Computed values

When Ti2CS (P63/mmc) is calculated with optB86b-vdW, the elastic constant C33 is 366 GPa, the elastic constant C44 is 170 GPa and the elastic constant C66 is 121 GPa.